Computed values

Q: What does r²SCAN+U give for Cu2NbV3(PO4)6 (space group P1)?
A: The elastic stiffness constant C45 is -4.9 GPa, the elastic stiffness constant C46 is -9.2 GPa and the elastic stiffness constant C56 is 6.3 GPa.

Task: estimate the r2SCAN result for tetragonal tungsten bronze Ba3Nb5O15.
Answer: elastic stiffness constant C11 292 GPa, elastic stiffness constant C12 103 GPa, elastic stiffness constant C13 82.4 GPa, elastic stiffness constant C33 433 GPa, elastic stiffness constant C44 77.0 GPa and elastic stiffness constant C66 108 GPa

Task: estimate the r²SCAN+rVV10 result for Sn4SbAs2 (space group I-42m).
Answer: elastic stiffness constant C11 65.4 GPa, elastic stiffness constant C12 42.1 GPa, elastic stiffness constant C13 26.4 GPa, elastic stiffness constant C33 45.0 GPa, elastic stiffness constant C44 2.9 GPa and elastic stiffness constant C66 10.3 GPa

Task: estimate the r2SCAN result for ScMg2Al (space group Pmmm).
Answer: elastic stiffness constant C11 67.1 GPa, elastic stiffness constant C12 64.3 GPa, elastic stiffness constant C13 44.7 GPa, elastic stiffness constant C22 109 GPa, elastic stiffness constant C23 12.0 GPa and elastic stiffness constant C33 114 GPa